Calculated properties

Ti2C, (100) thin film, thickness ≈ 10 Å; LDA; density of states within about 0.2 eV of the Fermi level 0.921 states/eV per atom
RhCo2Pt, (100) film, about 7 Å thick, with Ni for the outermost Co; PBEsol; density of states within about 0.2 eV of the Fermi level 1.581 states/eV per atom; spin polarisation near the Fermi level -29.52 %; largest spin moment on one atom 1.896 μB
RhLaSr2 in R3m, no. 160; N12; density of states within about 0.2 eV of the Fermi level 0.788 states/eV per atom; mean Fermi velocity 2.471 10⁵ m/s
AlIr2TaSr(100) in I-4m2, no. 119, 4.2 Å thick layer; PBEsol; density of states within about 0.2 eV of the Fermi level 0.790 states/eV per atom
Pt2Ti(010) in Immm, no. 71, 5.7 Å thick layer; r²SCAN+SOC; density of states within about 0.2 eV of the Fermi level 0.946 states/eV per atom
InCuAu3(100) in Pmmn, no. 59, 8.3 Å thick layer; vdW-DF-cx (remark: doubtful); density of states within about 0.2 eV of the Fermi level 0.352 states/eV per atom
SnNb4C2P in P-6m2, no. 187; PBEsol; density of states within about 0.2 eV of the Fermi level 0.417 states/eV per atom; shear modulus (Hill average) 108.1 GPa; Young's modulus (Hill average) 274.8 GPa; elastic constant C11 323.6 GPa; elastic constant C12 104.2 GPa; elastic constant C13 158.4 GPa
Pd2MgSr(11-20) in R-3m, no. 166, 6.8 Å thick layer; HSE06; density of states within about 0.2 eV of the Fermi level 0.381 states/eV per atom